At the r2SCAN+rVV10 level, a Cl atom (bonded to 3 Mo of the surface; one of 2 alike) of reacted TiCl4 (split into Cl2Ti (on Mo and O) and 2 × Cl (on Mo)) on Mo(110) with one threefold-site O atom per two top-layer Mo atoms (2×1 periodicity) (coverage 0.89 per nm²) (remark: other products may be lower) shows a shortest bond length Cl-Mo (to the surface) of 2.50 Å, a longest bond length Cl-Mo (to the surface) of 2.70 Å and a height above the adsorbate-free surface's top heavy atom of 0.9 Å.